Ag2RaO4 (I41/a, no. 88) / HSE / theoretical band gap: 2.4 eV
PdCoSe3 (P-1, no. 2) / r²SCAN / theoretical band gap: 0.0 eV
PuRbGeS4 (P-1, no. 2) / HSE / theoretical band gap: 2.9 eV
GaGdRb2Si4O12 (C2/c, no. 15) / HSE / theoretical band gap: 5.9 eV
AgNiBaP (P4/nmm, no. 129) / HSE / theoretical band gap: 0.0 eV
C32H30Fe2N4O2 (P-1) / HSE / theoretical band gap: 4.0 eV
MoZrN (P4/nmm, no. 129) / HSE / theoretical band gap: 0.0 eV
Na2CoSi4O10 (P-1) / HSE / theoretical band gap: 4.5 eV
Cd3As2O8 (P21/c, no. 14) / HSE / theoretical band gap: 3.5 eV
NiCsO2 (C2/c, no. 15) / HSE / theoretical band gap: 3.2 eV
Nb3Hf2Ge4 (P21/c, no. 14) / r²SCAN / theoretical band gap: 0.0 eV
Cu16Mg6Si7 (Fm-3m, no. 225) / HSE / theoretical band gap: 0.0 eV
FrMgVF6 (Imma) / HSE / theoretical band gap: 3.8 eV
TaK2CsTe4 (I-42m, no. 121) / HSE / theoretical band gap: 1.9 eV
K2Hf(PO4)2 (P-3) / r²SCAN / theoretical band gap: 5.8 eV
NaZnSiO4H (P212121, no. 19) / HSE / theoretical band gap: 5.4 eV
K4Ce3InS8 (R-3m) / HSE / theoretical band gap: 1.6 eV
K2SiTe3O12 (R-3m, no. 166) / r²SCAN / theoretical band gap: 1.8 eV
AuBiSrSe3 (P21/m, no. 11) / HSE / theoretical band gap: 0.0 eV
Cr2Si2O7 (C2/m, no. 12) / r2SCAN+U / theoretical band gap: 3.1 eV
MgTl2Te2 (Ibam, no. 72) / r2SCAN+rVV10 / theoretical band gap: 1.5 eV
RuS2 (Pnnm, no. 58) / HSE / theoretical band gap: 1.7 eV [experimental value: RuS2 (Pa-3): band gap 1.3 eV]
ZnH2P2O7 (C2/c, no. 15) / HSE / theoretical band gap: 7.3 eV
Sn2In2CsCl7 (Imm2, no. 44) / r2SCAN+rVV10 / theoretical band gap: 1.9 eV